One impact of a neutral 50 eV Ar atom on Si(100)-(2×1), with one F on each dimer atom (incident along the normal, aimed at a point 0.1 Å from the middle of the widest gap between the top atoms, on a line that passes 1.89 Å from Si 1.2 Å below the top and 0.15 Å from Si 2.5 Å below the top, slab at 0 K, depths below the host's highest atom, negative above it) was studied in r²SCAN molecular dynamics (remark: one trajectory, not a mean), where its ΔE_pot at 0.8 fs equals -0.03 eV, its ΔE_pot at 5 fs equals 0.01 eV, its ΔE_pot at 9.2 fs equals 0.10 eV, its ΔE_pot at 13.4 fs equals 0.22 eV, its ΔE_pot at 17.6 fs equals 0.75 eV and its ΔE_pot at 21.8 fs equals 2.95 eV.

The recoil ejection of H from the surface of β-Si3N4(0001) with 6.0 F and 6.0 NH per nm² (kick 25° from the outward normal at a random open azimuth to the H atom, which has 1 H-N bond to the surface and lies 0.45 Å below the highest atom, 1.50 nm² cell at 0 K, one trajectory after a recoil of 5.845 eV) was studied in r²SCAN molecular dynamics, where its ΔE_pot at 2.02 fs equals 2.18 eV, its ΔE_pot at 5.49 fs equals 4.54 eV, its ΔE_pot at 42.12 fs equals 5.31 eV, its ΔE_pot at 49.06 fs equals 5.12 eV, its ΔE_pot at 54.45 fs equals 5.07 eV and its ΔE_pot at 60.73 fs equals 5.12 eV.

One impact of a neutral 25 eV Xe atom on amorphous SiO₂ with 4.1 Si-CH₃ per nm² (normal incidence, trajectory passing 0.98 Å from a H atom 1.2 Å above the top and 1.54 Å from a H atom 1.4 Å above the top, slab at 0 K, depth measured down from the host's highest atom, negative above it) was studied in r²SCAN molecular dynamics (remark: the total energy wasn't well conserved; one trajectory, not a mean; a learned potential made the glass), where its ΔE_pot at 1.3 fs equals -0.01 eV, its ΔE_pot at 11.8 fs equals 0.19 eV, its ΔE_pot at 22.3 fs equals 1.23 eV, its ΔE_pot at 34.3 fs equals 3.86 eV, its ΔE_pot at 46.3 fs equals 6.43 eV and its ΔE_pot at 61.3 fs equals 8.32 eV.

Within r²SCAN molecular dynamics, the recoil ejection of Br from the surface of initially bare amorphous InGaZnO₄ surface modified by 6.0 added HBr per nm² (single recoil event of 4.982 eV, outermost Br knocked outward at 0° to the surface normal, 1 Br-Zn bond to the substrate, 1.16 nm² supercell at 0 K) (remark: a learned potential made the glass) is found to have a ΔE_pot at 14.8 fs of 0.60 eV, a ΔE_pot at 31.3 fs of 1.50 eV, a ΔE_pot at 50.8 fs of 2.31 eV, a ΔE_pot at 73.3 fs of 2.95 eV, a ΔE_pot at 100.3 fs of 3.44 eV and a ΔE_pot at 131.8 fs of 3.69 eV.

Within r²SCAN molecular dynamics, one impact of a neutral 50 eV Ar atom on bare Cu(111) (incident at 55° from the normal, on a line that passes 1.03 Å from Cu at the top and 1.82 Å from Cu at the top, slab at 0 K, depths below the host's highest atom, negative above it) (remark: one trajectory, not a mean) is found to have a ΔE_pot at 100.5 fs of 8.01 eV, a ΔE_pot at 146.4 fs of 5.51 eV and a ΔE_pot at 188.2 fs of 3.95 eV.

Within r²SCAN molecular dynamics, one impact of a neutral 35 eV Ar atom on clean (110)-oriented molybdenum surface (normal impact on a slab at 0 K, aimed 0.1 Å off center in the widest gap between top atoms, with top Mo atoms 1.56 and 1.72 Å off the incident axis, signed depth from the topmost host atom, negative outward) (remark: one trajectory, not a mean) is found to have a ΔE_pot at 34.9 fs of 18.13 eV, a ΔE_pot at 47.7 fs of 17.69 eV, a ΔE_pot at 71 fs of 17.72 eV, a ΔE_pot at 103.4 fs of 19.54 eV, a ΔE_pot at 132.3 fs of 24.08 eV and a ΔE_pot at 160.6 fs of 21.03 eV.